{"compound": "a-SiO₂ with OH coverage of 4.1 nm⁻²", "system": "Si atom (in CH5OSi; bonded to H, O and C, and to O of the surface) of the adsorbed product of the step O-SiHMe(OEt)* + H2O → O-SiHMe(OH)* + EtOH (earlier: SiHMe(OEt)2 binds at O-H and loses OEt as EtOH), coverage 0.69 per nm²", "method": "PBEsol ΔSCF on r²SCAN+rVV10 geometries", "remark": "not checked against measurements; one small patch, and a learned potential made the glass; the surface is metastable, as it has a lower form; the product may have lower forms", "core-level Si 2p3/2 binding-energy shift (relative to Si bonded to H, 2 O and C in gaseous SiHMe(OEt)2) [eV]": 0.66}
{"compound": "hydroxylated monoclinic ZrO₂ (1̄11) facet with 4.5 μ-OH groups per nm²", "system": "Si atom (bonded to 3 H and Si) of intact adsorbed Si2H6, coverage 0.75 per nm²", "method": "r²SCAN ΔSCF on r²SCAN+rVV10 geometries", "remark": "not checked against measurements; a bond of the surface opens", "Si 2p3/2 binding energy minus that of Si bonded to 3 H and Si in gaseous Si₂H₆ [eV]": -2.38, "Si 2p3/2 chemical shift in the initial-state approximation, referenced to silicon bonded to 3 H and one Si in the free Si₂H₆ molecule [eV]": -0.84, "ΔBE_final-state(Si 2p3/2) vs. Si bonded to 3 H and Si in Si₂H₆(g) [eV]": -1.54}
{"compound": "a-Al₂O₃ with OH coverage of 7.2 nm⁻²", "system": "Si atom (in a molecule with no bond to the surface; bonded to N and 3 C) of intact adsorbed SiMe3(NEt2), coverage 0.90 per nm²", "method": "PBEsol ΔSCF on r²SCAN+rVV10 geometries", "remark": "not checked against measurements; one small patch, and a learned potential made the glass; the surface is metastable, as it has a lower form", "core-level Si 2p3/2 binding-energy shift (relative to Si bonded to N and 3 C in gaseous SiMe3(NEt2)) [eV]": -0.15}
{"compound": "clean (0001) surface of hexagonal La₂O₃", "system": "Si atom (in H2ISi; bonded to 2 H and I, and to O of the surface) of reacted SiH2I2 (split into H2ISi (on La and O) and I (on La)), coverage 0.83 per nm²", "method": "PBEsol ΔSCF on r²SCAN+rVV10 geometries", "remark": "not checked against measurements; other products may be lower; a little less sure, as it converged slowly", "binding-energy shift ΔE_B of the Si 2p3/2 level from that of Si bound to 2 H and 2 I in gaseous SiH₂I₂ [eV]": -1.74}